Q: What does r2SCAN+rVV10 give for the LiNbFeSn(1 1 0) surface (space group F-43m) (8.6 Å thick layer) (remark: doubtful: it includes the strain energy of another functional's geometry)?
A: The specific surface energy is 1.69 J/m².

Q: What does WC give for a neutral silver-on-gold antisite (Ag_{Au}) in Pd₅Au₂Ag (space group Pbam) (32-atom supercell, elemental reference states) (remark: doubtful: it includes the strain energy of another functional's geometry)?
A: The E_f is 0.10 eV.

Q: What does PBEsol give for titanium-site strontium (Sr_{Ti}) in CsCl-type TiRu (1 of 16 replaced)?
A: The DOS near EF (about ±0.4 eV) is 0.331 states/eV per atom.

Q: What does HSEsol give for the V₂WCr₃(1 0 0) surface (space group Cmmm) (4.1 Å thick layer)?
A: The calculated E_gap is 0.00 eV.

Q: What does LDA give for Ag₈SbAsP (space group C2) (remark: doubtful: it includes the strain energy of another functional's geometry)?
A: The ΔH_mix relative to Ag₈SbP₂ (C2/m) and Ag₈SbAs₂ (C2/m) is 2.782 meV per atom.

Q: What does HSE06 give for the Sr₂VN₃(0 0 1) surface (space group C2/c) (12.2 Å thick layer)?
A: The specific surface energy is 0.97 J/m².

Q: What does r2SCAN give for Pd2Co2Ni2Ge3 (space group Amm2)?
A: The ΔHf is -0.22 eV/atom.

Q: What does r2SCAN give for a neutral cadmium self-interstitial (Cdᵢ) in Cd₄HfSnO₈ (space group P2/m) (calculated in a cell of 28 atoms)?
A: The greatest distance moved by any host atom is 0.322 Å.

Task: estimate the revPBE0 result for a neutral selenium vacancy (V_{Se}) (next to 2 Cd, 1 Hg and 1 Zn) in Cd₃HgZn₂Se₆ (space group Cm) (calculated in a cell of 36 atoms).
Answer: calculated maximum gap around the Fermi energy 2.719 eV and calculated energy of the lowest unoccupied state relative to the highest occupied state 2.719 eV

Q: What does rVV10+SOC give for palladium-site cadmium (Cd_{Pd}) in cubic palladium diselenide (1 of 8 replaced)?
A: The DOS near EF (about ±0.4 eV) is 0.575 states/eV per atom.

Task: estimate the r2SCAN result for a neutral Sb vacancy in GaAl2PSb2 (space group Cm) (30-atom cell, from the pure elements) (remark: doubtful).
Answer: E_f 3.39 eV

Q: What does LDA give for a neutral bromine vacancy (V_{Br}) in Sr₂TeBr₂ (space group P-3m1) (30-atom supercell, elemental reference states) (remark: doubtful: it includes the strain energy of another functional's geometry)?
A: The E_f is 4.41 eV.